Simulation summary

compound	space group	system	method	specific surface energy [J m⁻²]	experiment
cubic Hf3Al3C(311) slab	Fd-3m	-	r2SCAN meta-GGA	2.0	-
rhombohedral SrHgS2(11-20) slab	R-3m	-	r2SCAN meta-GGA	0.4	-
cubic Ba2ZnTeO6(311) slab	Fm-3m	-	r2SCAN meta-GGA	1.2	-
Pt8Si2B	C2/m	(101) surface	r2SCAN meta-GGA	1.7	-
Na2ZrTeO6	P21/c	(112) surface	r2SCAN meta-GGA	1.4	-
α-Si3N4(0001) slab	-	-	r2SCAN meta-GGA	2.8	Si3N4 (phase not stated): mean surface energy = 1.8 J/m² (powder, clean, not oxidised)
KCuZrTe3	Cmcm	(010) surface	r2SCAN meta-GGA	0.2	-
Fe8Ga	I4/mmm	(210) surface	r2SCAN meta-GGA	2.3	-
hexagonal Ca2Zn3Al6(10-11) slab	P-62m	-	r2SCAN meta-GGA	1.1	-
Ni2Mn3O8	P63mc	(10-10) surface	r²SCAN+U+rVV10	1.6	-
Cd3BeS4	I-42m	(110) surface	r²SCAN+rVV10	0.6	-
trigonal ordered Cd0.2Zn0.8Te(11-20) slab	P3m1	-	r²SCAN+rVV10	0.4	-